Computed values

Task: estimate the LAK on r2SCAN geometries result for an In atom (neighbours O at 2.13, 2.13, 2.17, 2.19, 2.24 and 2.25 Å; nearest metal Ga at 3.10 Å; 5.23 Å from the defect) at an O vacancy (charge +1; the missing O was bonded to 1 In, 1 Ga and 1 Zn; nearest metals In at 2.3 Å, Zn at 2.3 Å, Ga at 2.6 Å, Zn at 3.2 Å and Zn at 3.4 Å) in low-density non-crystalline InGaZnO4 (mass density 5.53 g/cm³) (remark: not checked against measurements; a learned potential made the glass; it may ionize in a larger cell; the isotropic part lacks core polarization).
Answer: isotropic hyperfine constant A_iso of ¹¹⁵In 79.2 MHz, ¹¹⁵In hyperfine interaction along the principal axis of weakest coupling 78.4 MHz, ¹¹⁵In hyperfine interaction along the principal axis of second-strongest coupling 79.2 MHz and A_max(¹¹⁵In) (hyperfine principal value of largest magnitude) 80.1 MHz

Task: estimate the DFT-r2SCAN result for N on C's site next to interstitial F in 4H-SiC (space group P63mc) (in its lowest form at each charge) (remark: not checked against measurements).
Answer: algebraically smallest eigenvalue of Pij, the elastic dipole tensor, in the 0 charge state (positive if the crystal expands) 7.7 eV, second-largest principal component of the elastic dipole tensor for charge state 0 (positive if the defect expands the lattice) 8.7 eV and highest principal component of the elastic dipole tensor, P_max (charge state 0, positive for expansion of the host) 9.3 eV